DFT results

Fe6MnCo2 (R-3)
functional: r²SCAN
formation energy: -0.06 eV per atom

(110) Ba2As surface (Fm-3m), 16.4 Å thin film
functional: vdW-DF3-opt2
density of states within about 0.2 eV of the Fermi level: 0.877 states/eV per atom